First-principles data

According to HSE06-D3(BJ)//r2SCAN+rVV10, the reaction O-Zr(NMe2)2(OH)* + H2O → O-Zr(NMe2)(OH)2* + HNMe2 (co-reactant's ligand exchange; following O-H* + Zr(NMe2)4 → O-Zr(NMe2)3* + HNMe2 and then O-Zr(NMe2)3* + H2O → O-Zr(NMe2)2(OH)* + HNMe2; the grafted Zr is bonded to one O and one OH of the surface) on α-cristobalite SiO2(101) slab with 4.9 single Si–OH groups per square nanometer of surface (calculated in a cell of 1.63 square nanometers) (remark: r2SCAN+rVV10 missed its lab check on barriers; a barrierless path may exist; a lower path may exist) has a ΔE‡ relative to the adsorbed reactants of 0.41 eV, an E_TS relative to the separated reactants of -0.29 eV, a reverse barrier from the adsorbed products of 0.93 eV and an overall barrier height including desorption, max(E_j − E_i) over all states i and later states j of 0.85 eV.
At the HSE06-D3(BJ)//r2SCAN+rVV10 level, the etch step (*Ge)(*GeH)GeF2 + HF(g) + H2O(g) → (*GeH)GeF3 + *GeH + H2O(g) (HF breaking the Ge-Ge back bond, with H2O as the proton's relay; once the site has reacted with 1 HF) on Ge(110), with one H on each top Ge atom (1.36 nm² cell) (remark: r2SCAN+rVV10 missed its lab check on barriers; a higher saddle may lie on the way; other bonds change too) shows a reaction barrier measured from the adsorbed initial state of 4.30 eV, a barrier height relative to the separated reactants of 3.36 eV and a reverse barrier from the adsorbed products of 2.78 eV.